{"compound": "reaction Ru(EtCp)(dmpd)* + O* → Ru(CH3C(CH)CHC(CH2)CH3)(EtCp)* + OH* on Ru(0001) precovered with 7.5 O per nm²", "system": "1.59 nm² cell, dmpd: 2,4-dimethylpentadienyl", "method": "r2SCAN+rVV10//rev-vdW-DF2", "remark": "the same calculation in rev-vdW-DF2 missed its lab check on clean surfaces' barriers; the clean surface's cell may differ in width", "ΔETS relative to the clean surface (gas-phase reference for both) [eV]": 0.62}